Calculations on the reaction Ru(dmpd)* + H2 → RuH(dmpd)* + H* (with that H on an atom that held the fragment) on Cu2O(100) with 5.6 bridging OH per nm² (a model of copper's native oxide), carrying the product of O-H* + Ru(dmpd)2 → O-Ru(dmpd)* + Hdmpd (1.43 nm² surface unit cell) with r2SCAN+rVV10 (remark: not checked against measurements; a higher saddle may lie on the way; an unconfirmed saddle; the precursor's own reaction is doubtful; the reference surface relaxed to a lower form) yield a transition-state energy referenced to the reactants at infinite separation of 0.71 eV.
With HSE06-D3(BJ)//r2SCAN+rVV10, we obtain for the reaction O-H* + Si(OH)(OtBu)3 → O-Si(OH)(OtBu)2* + tBuOH (Si(OH)(OtBu)3 = tris(tert-butoxy)(hydroxy)silane) at a full inhibitor layer of (dimethylamino)trimethylsilane (bound by SiMe3(NMe2) + H* → SiC3H9* + C2H7N; 0.7 per nm²) on SiOCH, modeled as methylated amorphous SiO2 with 2.8 Si-CH3 and 1.4 OH per nm² (1.45 nm² surface unit cell) (remark: not checked against measurements; one patch of a glass that a learned potential made; the slab may have a lower form) a transition-state energy referenced to the reactants at infinite separation of 1.08 eV, an Ea from the adsorbed state of 2.08 eV, a ΔE‡ shift of the TS level by the inhibitor (inhibited − uninhibited, best site on each) of 1.02 eV, a ΔEr for forming the adsorbed products from the non-interacting reactants of -0.39 eV and an energy of the separated products relative to the separated reactants of -0.11 eV.
With rev-vdW-DF2//r2SCAN+rVV10, we obtain for the reaction Ru(EtCp)2 → Ru(EtCp)* + EtCp* (Ru(EtCp)2 = bis(ethylcyclopentadienyl)ruthenium) at a full inhibitor layer of trimethoxy(propyl)silane (bound by Si(nPr)(OMe)3 → SiC6H15O3* + ½ H2; 1.4 per nm²), less one molecule per cell, on bare (0001) face of cobalt (1.47 nm² surface unit cell) (remark: not checked against measurements; from a constrained structure, not a true saddle) a transition-state energy referenced to the reactants at infinite separation of 0.61 eV and a ΔE‡ shift of the TS level by the inhibitor (inhibited − uninhibited, best site on each) of 0.99 eV.
Calculations on the reaction HfCp2Cl2 → Hf(C5H5)2Cl* + Cl* (HfCp2Cl2 = dichlorobis(cyclopentadienyl)hafnium) at a full inhibitor layer of aniline (bound by aniline → C6H6N* + ½ H2; 2.7 per nm²) on bare (110) face of tungsten (1.48 nm² surface unit cell, gas-phase pressure of 10 Pa) with transition-state theory on optB88-vdW//r2SCAN+rVV10 (remark: not checked against measurements; from a constrained structure, not a true saddle; the top may be a constrained point on the way into the layer; with estimated vibrations) yield an activation energy for reaction out of the adsorbed state from the Arrhenius equation at 250 °C of 0.15 eV, a decadic logarithm of the rate coefficient in s⁻¹ for reaction out of the adsorbed state at 250 °C of 10.6, a log10 of the back-reaction rate constant in s⁻¹ at 250 °C of 10.9 and a log10 of the gross forward rate per site in s⁻¹ at 250 °C, not corrected for the reverse reaction of 4.1.
Calculations on the reaction Ru(tmm)(CO)3 → C7H5O3Ru* + H* (by C-H scission; Ru(tmm)(CO)3 = tricarbonyl(trimethylenemethane)ruthenium) on bare Cu(111) (0.88 nm² cell) with optB88-vdW//r2SCAN+rVV10 (remark: not checked against measurements) yield a ΔEr for forming the adsorbed products from the non-interacting reactants of 0.21 eV.
With r2SCAN+rVV10, we obtain for the reaction O-H* + WF6 → O-WF5* + HF at a full inhibitor layer of (dimethylamino)trimethylsilane (bound by SiMe3(NMe2) + H* → SiC3H9* + C2H7N; 2.7 per nm²) on amorphous Al2O3 with 7.2 OH/nm² (1.11 nm² surface unit cell) (remark: one patch of a glass that a learned potential made; the slab has a lower form) a reacting H-F distance at the transition state of 1.08 Å, a reacting W-O distance at the transition state of 1.91 Å, a reacting O-H distance at the transition state of 1.35 Å and a reacting W-F distance at the transition state of 2.10 Å.
With transition-state theory on HSE06-D3(BJ)//r2SCAN+rVV10, we obtain for H2 adsorbed on β-Si3N4(0001) with 6.0 OH and 6.0 NH per nm², carrying the product of O-H* + Mo(PhEt)2 → O-Mo(PhEt)(PhEt·H)* (1.50 nm² surface unit cell, gas-phase pressure of 10 Pa) (remark: not checked against measurements; the reference surface relaxed to a lower form; the slab has a lower form) a log10 of the equilibrium fractional coverage of the molecular (non-dissociated) precursor state at 250 °C, ignoring its reactions of -7.5.
With rev-vdW-DF2//r2SCAN+rVV10, we obtain for bis(ethylcyclopentadienyl)ruthenium adsorbed on a full inhibitor layer of ethanol (bound by EtOH + OH* → C2H5O* + H2O; 3.4 per nm²) on amorphous MoO3 with 4.1 OH per nm² (a model of molybdenum's native oxide) (1.46 nm² cell) (remark: not checked against measurements; its electronic state is in doubt; one patch of a glass that a learned potential made) an adsorption energy for molecular (undissociated) adsorption, negative if favorable of -0.88 eV.
With r2SCAN+rVV10, we obtain for the reaction [C4H9S]* + HfCpCl3 → Cl* + [C4H9S]Hf(C5H5)Cl2 (HfCpCl3 = trichloro(cyclopentadienyl)hafnium) at a full inhibitor layer of butanethiol (bound by BuSH + OH* → C4H9S* + H2O; 3.3 per nm²) on amorphous HfO2 with 6.7 OH/nm² (1.19 nm² surface unit cell) (remark: not checked against measurements; from a constrained structure, not a true saddle; one patch of a glass that a learned potential made; the constraint may raise the top; the products lie above the transition state) a transition-state energy referenced to the reactants at infinite separation of -0.22 eV.
Calculations on the reaction Hf(NEtMe)4 → Hf(NEtMe)3* + NEtMe* (opening one of the surface's Si-Si bonds; Hf(NEtMe)4 = tetrakis(ethylmethylamido)hafnium) on silicon (100) surface, 2×1 dimer reconstruction, with one chlorine atom on each dimer atom (1.18 nm² surface unit cell) with ωB97M-V//r2SCAN+rVV10 (remark: not checked against measurements) yield a ΔEr for forming the adsorbed products from the non-interacting reactants of 0.97 eV.
Calculations on the reaction Hf(NMe2)4 → Hf(NMe2)3* + NMe2* (Hf(NMe2)4 = tetrakis(dimethylamido)hafnium) at a full inhibitor layer of pentanenitrile (bound by BuCN → C5H8N* + ½ H2; 2.5 per nm²) on bare (0001) face of ruthenium (1.57 nm² surface unit cell) with optB88-vdW//r2SCAN+rVV10 (remark: not checked against measurements; the inhibitors move aside, over an unknown barrier) yield a ΔEr for forming the adsorbed products from the non-interacting reactants of 0.25 eV.
With r2SCAN+rVV10, we obtain for the reaction Mo(CO)6 → Mo(CO)5* + CO* on bare (010) surface plane of NiSi (Pnma indexing, shortest cell edge along b) (1.13 nm² surface unit cell) (remark: the slab has a lower form) a partial charge of the reacting Ni atom at the transition state from Bader analysis of -0.38 e, a partial charge of the reacting Mo atom at the transition state from Bader analysis of 1.45 e and a partial charge of the reacting C atom at the transition state from Bader analysis of 0.85 e.
With rev-vdW-DF2//r2SCAN+rVV10, we obtain for the reaction MoO2Cl2 → MoOCl2* + O* at a full inhibitor layer of 1-octanethiol (bound by OctSH → C8H17S* + ½ H2; 5.9 per nm²), less one molecule per cell, on bare (110) face of molybdenum (1.54 nm² surface unit cell) (remark: not checked against measurements; the inhibitors move aside, over an unknown barrier; the reference layer relaxed to a lower form) a ΔEr for forming the adsorbed products from the non-interacting reactants of -3.50 eV.
Calculations on the reaction Ru(CO)3(C4H5)* + H2 → Ru(CO)2(C4H5)(H2)* + CO on wurtzite CoO(0001) with 5.7 bridging OH per nm² (a model of cobalt's native oxide), carrying the product of Ru(tmm)(CO)3 → C7H5O3Ru* + H* (by C-H scission, and then H2O leaves to the gas, taking the surface's OH with it) (1.40 nm² cell, gas at 10 Pa) with transition-state theory on HSE06-D3(BJ)//r2SCAN+rVV10 (remark: not checked against measurements; a lower path may exist; the precursor's own reaction is doubtful) yield an activation energy for reaction out of the adsorbed state from the Arrhenius equation at 250 °C of 2.63 eV, a decadic logarithm of the rate coefficient in s⁻¹ for reaction out of the adsorbed state at 250 °C of -14.2, a log10 of the back-reaction rate constant in s⁻¹ at 250 °C of 8.9 and a log10 of the reactive sticking coefficient at 250 °C of -26.6.
Calculations on the reaction Ru(cymene)(chd) → Ru(chd)* + cymene* (Ru(cymene)(chd) = (1,3-cyclohexadiene)(p-cymene)ruthenium) at a full inhibitor layer of acetylacetone (enol) (bound by Hacac → C5H7O2* + ½ H2; 3.4 per nm²), less one molecule per cell, on bare TiN(100) slab (1.78 nm² surface unit cell) with optB88-vdW//r2SCAN+rVV10 (remark: not checked against measurements; from a constrained structure, not a true saddle) yield a transition-state energy referenced to the reactants at infinite separation of 4.37 eV and a ΔE‡ shift of the TS level by the inhibitor (inhibited − uninhibited, best site on each) of 4.75 eV.
With transition-state theory on rev-vdW-DF2//r2SCAN+rVV10, we obtain for the reaction Si2H6 → SiH2(SiH3)* + H* on bare Ge(100) slab with buckled Ge–Ge dimers in p(2×2) periodicity (1.28 nm² surface unit cell, gas-phase pressure of 10 Pa) (remark: this method missed its lab check on sticking probabilities; a lower path may exist; the product can fall back, so it assumes a further step that takes 1 s; the product may have a lower form) a common logarithm of the net per-site reaction rate in s⁻¹ at 150 °C, competition from other reactions ignored of -0.8, a common logarithm of the net per-site reaction rate in s⁻¹ at 250 °C, competition from other reactions ignored of -1.4, a common logarithm of the net per-site reaction rate in s⁻¹ at 350 °C, competition from other reactions ignored of -3.0 and a common logarithm of the net per-site reaction rate in s⁻¹ at 450 °C, competition from other reactions ignored of -4.2.
Calculations on the reaction O-H* + HfCl4 → O-HfCl3* + HCl on GaN(0001), with OH on three in four of the top Ga atoms and H2O on the rest (1.05 nm² cell, gas at 10 Pa) with transition-state theory on HSE06-D3(BJ)//r2SCAN+rVV10 (remark: r2SCAN+rVV10 missed its lab check on sticking probabilities; a lower path may exist; includes a surface proton's move; other bonds change too; the polar slab has an unscreened field; the slab has a lower form) yield an activation energy for reaction out of the adsorbed state from the Arrhenius equation at 250 °C of 0.25 eV and a decadic logarithm of the rate coefficient in s⁻¹ for reaction out of the adsorbed state at 250 °C of 10.0.
Calculations on the reaction C4H10O3P* + H* → C4H10 + HO3P* at a full inhibitor layer of butylphosphonic acid (bound by BuPO3H2 + OH* → PC4H10O3* + H2O; 1.4 per nm²) on amorphous WO3 with 4.1 OH/nm² (model of the native oxide on W) (1.46 nm² surface unit cell) with optB88-vdW//r2SCAN+rVV10 (remark: r2SCAN+rVV10 missed its lab check on layers' densities and losses; one patch of a glass that a learned potential made; other bonds change too) yield a heat of reaction at the DFT energy level (ΔE), to adsorbed products of 0.75 eV, a reaction energy to the separated products of 1.28 eV and a reaction energy for desorption of the gaseous product of 0.53 eV.
With transition-state theory on r2SCAN+rVV10 (no better than guessing on published processes), we obtain for the initial uptake of methoxo(methyl)bis(methylcyclopentadienyl)hafnium with no inhibitor on bare Cu(111) versus α-cristobalite SiO2(101) with 4.9 NH2 per nm² (precursor partial pressure 10 Pa) (remark: this method missed its lab check on sticking probabilities; first steps on ideal surfaces, not a film's selectivity; the limits are for a further step that takes 1 s or no time; the slab has a lower form; this approach missed its lab check on selectivity; uptake on Cu(111) may be too high) a lower limit of log10 of the uptake rate on Cu(111) over that on aminated cristobalite (150 °C) of 7.1, a lower limit of log10 of the uptake rate on Cu(111) over that on aminated cristobalite (250 °C) of 5.7, a lower limit of log10 of the uptake rate on Cu(111) over that on aminated cristobalite (350 °C) of 5.0, a upper limit of log10 of the uptake rate on Cu(111) over that on aminated cristobalite (150 °C) of 12.3, a upper limit of log10 of the uptake rate on Cu(111) over that on aminated cristobalite (250 °C) of 10.7 and a upper limit of log10 of the uptake rate on Cu(111) over that on aminated cristobalite (350 °C) of 9.2.
Calculations on the reaction MoO2Cl2 → MoOCl2* + O* at a full inhibitor layer of (dimethylamino)trimethylsilane (bound by SiMe3(NMe2) → SiC5H14N* + ½ H2; 2.0 per nm²) on bare Rh(111) (0.99 nm² cell) with optB88-vdW//r2SCAN+rVV10 (remark: not checked against measurements; its electronic state is in doubt; r2SCAN+rVV10's magnetism here may be an artefact; the inhibitors move aside, over an unknown barrier) yield a transition-state energy referenced to the reactants at infinite separation of -0.42 eV, an Ea from the adsorbed state of 1.30 eV, a ΔE‡ shift of the TS level by the inhibitor (inhibited − uninhibited, best site on each) of 0.62 eV and a ΔEr for forming the adsorbed products from the non-interacting reactants of -1.29 eV.
With transition-state theory on optB88-vdW//r2SCAN+rVV10 (no better than guessing on published processes), we obtain for the initial uptake of tetrakis(dimethylamido)hafnium with no inhibitor on bare Ru(10-10) as against amorphous HfO2 with 6.7 × 10¹⁴ OH/cm² (precursor partial pressure 10 Pa) (remark: r2SCAN+rVV10 missed its lab check on sticking probabilities; first steps on ideal surfaces, not a film's selectivity; one patch of a glass that a learned potential made; this approach missed its lab check on selectivity; uptake on Ru(10-10) may be too high) a log10 of the uptake rate ratio of Ru(10-10) to HfO2 at 150 °C of 0.0, a log10 of the uptake rate ratio of Ru(10-10) to HfO2 at 250 °C of 0.0 and a log10 of the uptake rate ratio of Ru(10-10) to HfO2 at 350 °C of 0.0.
Calculations on H2 adsorbed on AlN(0001), with NH2 on three in four of the top Al atoms and NH3 on the rest, carrying the product of Mo(cht)(CO)3 → Mo(cht)(CO)2* + CO (1.00 nm² surface unit cell) with r2SCAN+rVV10 (remark: the polar slab has an unscreened field) yield a shift in the slab cell's dipole moment caused by adsorption (positive end towards vacuum counted as positive) of 0.00 e Å, a ZPVE contribution to the adsorption energy of 0.05 eV and a harmonic entropy change of adsorption, ΔS_ads(250 °C, 1 bar) of -64 J/(mol K).